Computed values

When Mg2Zn2S3Se (space group No. 156) is calculated with SevenNet-l3i5+D3(BJ) (machine-learned potential), the volume is 21.7 Å³ per atom.